cobalt phosphosulfide (space group Pca21), Ni-for-Co substitution, 1 in 8 / r2SCAN / calculated widest gap near the Fermi level 1.169 eV / calculated gap between filled and empty levels 0.000 eV; vs measured: undoped CoPS (pyrite-type derivative, tetragonal): band gap = 0.4 eV (298 K)